Simulation summary

| Crystal | System | Functional | Remark | ε(-1/-2) − E_VBM, a-La2O3 [eV] |
|---|---|---|---|---|
| near-interfacial V_O in an amorphous La2O3/HfO2 bilayer, both layers amorphous | 0.5 Å into the amorphous HfO2 from interface 1 | r2SCAN meta-GGA | one site in one model; one charge is only metastable; the glass itself may hold the carrier; the same calculation in HSE06 missed its lab check | 3.75 |